Calculated properties

Task: estimate the r²SCAN result for strontium calcium iridium oxide (SrCa2IrO6) (space group P2_1/c).
Answer: NN Ir–O separation 1.91 Å, NN Ca–O separation 2.32 Å and NN Sr–O separation 2.36 Å

Q: What does r²SCAN give for potassium tantalum nitride (KTaN2) (space group I-42d)?
A: The NN Ta–N separation is 1.93 Å and the NN K–N separation is 2.89 Å.

Task: estimate the r2SCAN+U result for NaLi2CrCl6 (space group C2/c).
Answer: NN Li–Cl separation 2.34 Å, NN Cr–Cl separation 2.35 Å and NN Na–Cl separation 2.70 Å

Task: estimate the r²SCAN result for intermetallic NbPdCu (space group P-6m2).
Answer: NN Pd–Cu separation 2.51 Å and NN Nb–Nb separation 2.69 Å

Q: What does r²SCAN give for Na2Cu(CO3)(SO4) (space group P2_1/m)?
A: The NN C–O separation is 1.24 Å, the NN S–O separation is 1.46 Å, the NN Cu–O separation is 1.98 Å and the NN Na–O separation is 2.29 Å.

Q: What does r2SCAN+rVV10 give for barium neptunium selenide (BaNpSe3) (space group Pnma)?
A: The NN Np–Se separation is 2.72 Å and the NN Ba–Se separation is 3.34 Å.

Task: estimate the r²SCAN result for intermetallic Sr4Cu (space group Pm-3m).
Answer: NN Sr–Cu separation 3.08 Å and NN Sr–Sr separation 4.36 Å

Task: estimate the r²SCAN result for ScIn(AsO4)2 (space group I-4m2).
Answer: NN As–O separation 1.69 Å, NN Sc–O separation 2.16 Å and NN In–O separation 2.19 Å